Calculated properties

According to scalar-relativistic r2SCAN, an isolated pair of neutral Ca and La atoms (lowest electronic state found, relative to the separate atoms) (remark: not checked against measurements; r2SCAN's free La atom has a configuration that isn't the lowest in CCSD(T)) has a potential energy of interaction with the atoms 1 Å apart of 176.9 eV, a potential energy of interaction with the atoms 1.1 Å apart of 117.9 eV, a potential energy of interaction with the atoms 1.2 Å apart of 80.00 eV, a potential energy of interaction with the atoms 1.3 Å apart of 55.07 eV, a potential energy of interaction with the atoms 1.4 Å apart of 38.53 eV and a potential energy of interaction with the atoms 1.5 Å apart of 27.08 eV.
At the a mean-field microkinetic model on RPBE//rev-vdW-DF2 (worse than guessing on published processes) level, thermal ALD of RuSi on Ru/Si-terminated CsCl-type RuSi(110) from Ru(EtCp)2, then Si3H8 (doses: 10 Pa for 2 s then 100 Pa for 10 s, with 5 s purges) (remark: this model missed its lab check; growth from the precursor alone may be false; the model has no sink for the precursor's carbon, so any that stays limits growth; no growth of RuSi; that may be false, as this functional puts deposition too far uphill) shows a net areal density of Ru atoms added per cycle at 100 °C of 0.00 atoms/nm², a net areal density of Si atoms added per cycle at 100 °C of 0.00 atoms/nm², a net areal density of Ru atoms added per cycle at 200 °C of 0.00 atoms/nm², a net areal density of Si atoms added per cycle at 200 °C of 0.00 atoms/nm², a net areal density of Ru atoms added per cycle at 300 °C of 0.00 atoms/nm² and a net areal density of Si atoms added per cycle at 300 °C of 0.00 atoms/nm².
According to r2SCAN+rVV10//rev-vdW-DF2, the reaction Ni(CH2CHCH2)2* + H* → Ni(CH2CHCH2)* + CH3CHCH2* on Ni/Si-terminated NiSi(111) (remark: the same calculation in rev-vdW-DF2 missed its lab check; a much lower path may exist) has an activation energy relative to the separately adsorbed reactants of 1.76 eV.
According to LAK on r2SCAN+rVV10 geometries, 2H-MoSe₂ (space group P63/mmc) doped with 2.0×10²¹ cm⁻³ vanadium occupying 12.5% of the molybdenum sites (bulk layered material, ordered neutral dopants, lattice constants fixed at pristine r2SCAN+rVV10 values, SOC neglected) (remark: the same calculation in HSE06 missed its lab check) has a m*_opt along c (rigid-band model of the undoped host at the same hole density) of 1.57 m0 and a rigid-band in-plane (⊥ c) optical effective mass of the undoped host at the same hole density of 0.903 m0.
According to r2SCAN-D4//PBE0-D3(BJ), the gas-phase reaction TiCl2(OiPr)2 → TiCl(OiPr)2 + Cl has a bond dissociation enthalpy (BDE) at 298 K of 434.2 kJ mol⁻¹.
According to DFT-LDA, wurtzite ZnS with 25% Cd on the cation sublattice (0 GPa, Zn₃₆Cd₁₂S₄₈ quasirandom supercell, single configuration) (remark: not checked against measurements) has a piezoelectrically stiffened longitudinal sound velocity along the c axis of 5.63 km s⁻¹.
At the r2SCAN ΔSCF on HSE06 geometries level, an O atom (bonded to 2 Si at 1.62 Å with an angle of 156°; 5.4 Å into the amorphous SiO2 from the interface) in a stack of SiO₂-covered Si(111) (model #2) (remark: atoms' shifts narrowly missed their lab check; one small model of the interface) shows a ΔE_B(O 1s) referenced to the average line position inside the a-SiO₂ layer of 0.07 eV.
According to HSE06-D3(BJ) on r2SCAN+rVV10 geometries, one H2O molecule on free-standing monolayer h-BN with a ten-atom hole (two fused rings) whose 8 rim atoms each carry one H (the relaxed defect's two sides differ, and one is called the upper) (remark: r2SCAN+rVV10 missed its lab check on the few such cases measured; bonds of the sheet break open; the molecule pulls one of the sheet's atoms from its place; H2 comes free of the sheet; one such state, which may not be the lowest) has an energy relative to the free gas (dissociated) of -0.82 eV.
At the r2SCAN meta-GGA level, layered hexagonal (held flat) AlN with Ca on 4.17% of the cation sites and O on 4.17% of the anion sites (stress-free, one quasi-random Al46Ca2N46O2 cell) (remark: not checked against measurements) shows a ΔE relative to wurtzite of 221.9 meV per formula unit.
At the r2SCAN molecular dynamics level, the recoil ejection of F from the surface of amorphous HfO2 with 6.7 OH per nm², then modified (OH replaced by F: 0.8 per nm²) (single trajectory, topmost F bonded to 1 surface Hf atom and given 8.367 eV of kinetic energy along the outward normal, 1.19 nm² supercell, T = 0 K) (remark: the fragment may still share charge with the slab where its flight was stopped; a learned potential made the glass) shows an atomic-sphere magnetic moment of the F at t = 5.97 fs of 0.00 Bohr magnetons, an atomic-sphere magnetic moment of the F at t = 12.51 fs of 0.00 Bohr magnetons, an atomic-sphere magnetic moment of the F at t = 18.52 fs of 0.00 Bohr magnetons, an atomic-sphere magnetic moment of the F at t = 26.44 fs of 0.00 Bohr magnetons, an atomic-sphere magnetic moment of the F at t = 35.11 fs of 0.00 Bohr magnetons and an atomic-sphere magnetic moment of the F at t = 42.61 fs of 0.00 Bohr magnetons.
According to r2SCAN + T-matrix and Boltzmann transport, B at the Zn position in GaInZnO₄ (space group R3m) (ordered host, defect charge +1, carrier scattering of phonons omitted, direction-averaged) (remark: this method missed its lab check on dopants that give free carriers; the defect's scattering is probably a little low; the real, disordered material conducts heat much less well) has a lattice thermal conductivity at 300 K for a defect concentration of 1 × 10¹⁷ cm⁻³ of 24.8 W m⁻¹ K⁻¹, a lattice thermal conductivity at 300 K for a defect concentration of 1 × 10¹⁸ cm⁻³ of 24.7 W m⁻¹ K⁻¹, a lattice thermal conductivity κ_l (300 K, 1e19 defects/cm³) of 23.9 W m⁻¹ K⁻¹, a lattice thermal conductivity (LTC) with 1 × 10^20 defects/cm^3 at T = 300 K of 19.8 W m⁻¹ K⁻¹ and a phonon heat conductivity for 1 × 10²¹ defects per cubic centimeter at 300 K of 11.9 W m⁻¹ K⁻¹.
At the unimolecular rate theory on ωB97M-V//PBE0-D3(BJ) level, gaseous SiCl3F (10 Pa in N₂ carrier gas at 100 Pa) (remark: this method missed its lab check on main-group rates) shows a lg(k_upper / s⁻¹) at 100 °C, one-step unimolecular decomposition, sum over channels of -49.0, a lg(k_upper / s⁻¹) at 200 °C, one-step unimolecular decomposition, sum over channels of -35.3, a lg(k_upper / s⁻¹) at 300 °C, one-step unimolecular decomposition, sum over channels of -26.5 and a lg(k_upper / s⁻¹) at 400 °C, one-step unimolecular decomposition, sum over channels of -20.4.
At the DFT-LDA level, perovskite SrTiO3 with 1 Zn for Sr in 8 formula units (stress-free, space group Amm2, pseudocubic axes a ≤ b ≤ c) (remark: not checked against measurements; the cell is polar, so this may be a frozen ferroelectric's response; omits the quantum motion that keeps real SrTiO3 non-polar; includes local shifts around the defects) shows an ionic polarization calculated from formal charges of 27.6 μC/cm².
According to ωB97X-D3(BJ), gaseous Rh(allyl)(CO)2⁻ (doublet, anion of: (allyl)dicarbonylrhodium) has a Hirshfeld charge on Rh of 0.08 e, a Hirshfeld charge of the allyl group of -0.47 e, a lowest CO ligand charge (Hirshfeld) of -0.31 e, a highest q_Hirshfeld among the carbonyl ligands of -0.30 e, a Hirshfeld spin population ρ_spin(Rh) of 0.24 and a Hirshfeld spin population on the allyl ligand of 0.27.
According to r2SCAN meta-GGA, oxygen vacancy with 2 incorporated fluorine atoms near the interface of amorphous HfO₂ on amorphous InGaZn₄O₇ (within non-crystalline InGaZn₄O₇, 0.6 Å from interface no. 1) (remark: one site in one model; shallow levels aren't counted) has an equilibrium charge state over the entire bandgap of amorphous InGaZn₄O₇ of 0.00 e.
According to CCSD(T)//ωB97X-D3(BJ), gaseous InF2I (name: difluoroiodoindium) (remark: not checked against measurements) has a vertical ionization energy of 10.67 eV, a first adiabatic ionization energy of 10.17 eV and an adiabatic electron affinity E_ea of 2.38 eV.
At the r2SCAN meta-GGA level, an added Y atom in a-SiN:H (H content 20 at.%) (defect charge +3, energetically preferred site of each cell, arithmetic mean over cells) (remark: this method missed its lab check; the glass is a bond-switching model) shows a nearest-neighbour distance from Y of 2.35 angstrom.
According to r2SCAN + SOC + Boltzmann transport with a constant relaxation time, LuAl (space group Pbcm) (r2SCAN structure, axes c < a < b) (remark: the same calculation in r2SCAN missed its lab check on Hall coefficients for a constant mean free path; the mean Hall coefficient's sign depends on the scattering that is assumed) has a weak-field ordinary Hall coefficient at 295 K with the magnetic field along the a axis of 3.22 ×10⁻¹⁰ m³/C, a low-field ordinary Hall constant at 295 K for a field applied along the b direction (positive if hole-like) of -0.258 ×10⁻¹⁰ m³/C, a normal Hall coefficient at 295 K in a weak magnetic field parallel to c (negative for n-type conduction) of 1.69 ×10⁻¹⁰ m³/C and a low-field ordinary Hall constant at 295 K, averaged over field directions (positive if hole-like) of 1.55 ×10⁻¹⁰ m³/C.
According to transition-state theory on HSE06-D3(BJ)//r2SCAN+rVV10, the reaction [C5H7O2]* + RuCpEt(CO)2 → [C5H7O2]Ru(C5H5)Et(CO)* + CO (RuCpEt(CO)2 = dicarbonyl(cyclopentadienyl)(ethyl)ruthenium) at a full inhibitor layer of acetylacetone (enol) (bound by Hacac + NH2* → C5H7O2* + NH3; 3.4 per nm²), less one molecule per cell, on a-Si₃N₄ with 4.3 NH₂/nm² and 4.3 NH/nm² (lateral cell area 1.16 nm², under 10 Pa of gas) (remark: not checked against measurements; an unconfirmed saddle; its edge-sharing tetrahedra may be unusually reactive; one patch of a glass that a learned potential made; the slab has a lower form; with estimated vibrations) has a log10 of the forward rate constant from the adsorbed state (s⁻¹) at 250 °C of -11.5.
At the r2SCAN meta-GGA level, an In atom (neighbours O at 2.13, 2.14, 2.15 and 2.20 Å; nearest metal Ga at 3.12 Å; 1.36 Å from the defect) at an O vacancy (charge +1; the missing O was bonded to 1 In and 2 Ga; nearest metals In at 1.4 Å, Ga at 1.8 Å, Ga at 3.2 Å, Ga at 3.3 Å and Ga at 3.4 Å) in amorphous In-Ga-Zn oxide (In:Ga:Zn = 1:4:1) (remark: not checked against measurements; a learned potential made the glass; this method's Ga and In couplings were 30 to 70% too small in two measured radicals; the isotropic part lacks core polarization; this form is never the stable one in HSE06) shows a ¹¹⁵In Fermi contact hyperfine coupling of 1913 MHz, a principal value of A(¹¹⁵In) with the smallest magnitude of 1847 MHz, an A_mid(¹¹⁵In) (hyperfine principal value of intermediate magnitude) of 1854 MHz and a ¹¹⁵In A-tensor principal value (largest by absolute value) of 2037 MHz.
At the ωB97M-V//ωB97X-D3(BJ) level, gaseous YCp2 (name: bis(cyclopentadienyl)yttrium) (remark: not checked against measurements) shows a vertical ionization energy of 4.69 eV and a first adiabatic ionization energy of 4.67 eV.
At the RPBE//rev-vdW-DF2 level, the reaction Rh(C2H4)2Cp(g) + 23/2 H2(g) → Rh(s) + 9 CH4(g) (remark: this method missed its lab check, putting depositions too far uphill) shows an electronic energy change of the reaction, ΔE of -11.36 eV, a Δ_rG at 200 °C, p_i = 1 bar for every gas of -8.05 eV, a Δ_rG at 300 °C, p_i = 1 bar for every gas of -7.71 eV and a Δ_rG at 400 °C, p_i = 1 bar for every gas of -7.34 eV.
According to DFT (PBEsol), CsCl-structured RuAl(110) on both sides of 7.9 N atoms per square nanometre (layers listed bottom to top, close-packed directions aligned) (remark: the same calculation in r2SCAN missed its lab check; an idealized interface; a lower structure may exist) has a minimum work of separation of 3.13 J m⁻².
According to HSE06-D3(BJ)//r2SCAN+rVV10, the reaction [C4H9O3P]H* + MoCl5 → [C4H9O3P]MoCl4* + HCl at a full inhibitor layer of butylphosphonic acid (bound by BuPO3H2 + OH* → PC4H10O3* + H2O; 4.7 per nm²) on a-Ta₂O₅ with an OH site density of 4.7 sites/nm² (in-plane cell area 1.27 nm²) (remark: not checked against measurements; one patch of a glass that a learned potential made; the slab has a lower form) has a net reaction energy with reactants and products at infinite separation of 1.36 eV.